First-principles data

formula  symmetry  case  functional  remark  result
TaRu  R3̄m  -  rev-vdW-DF2  doubtful: it includes the strain energy of another functional's geometry  energy relative to the P4/mmm structure 294.9 meV/atom
BaSrO₂  R3̄m  P2/m order  WC  doubtful: it includes the strain energy of another functional's geometry  energy relative to the R-3m order -0.008 meV/atom
Pb₃Ge₃Si₄  Imm2  on the lattice of Sn3Ge3Si4  GGA-PBE  -  calculated band gap 0.00 eV
Tl₃CeF₆  Fm3̄m  at 1 GPa  HSE  -  net magnetic moment 0.10 μB/atom
InGaZnO₄  R3m  -4.5% uniaxial strain along [0001]  DFT-LDA  -  mean transverse strain 1.614 %
Ni₆BSi₂  P6̄2m  -1% biaxial strain in the (0001) plane  GGA-PBEsol  -  density of states within about 0.2 eV of the Fermi level 0.446 states/eV per atom
BaLuO₂I  Cmcm  -  GGA-PBEsol  doubtful  hole mass (harmonic mean over directions) 1.425 m_e
CuO  P4₂/mmc  +1% biaxial strain in the (001) plane  GGA-PBE  -  strain normal to the (001) plane -0.720 %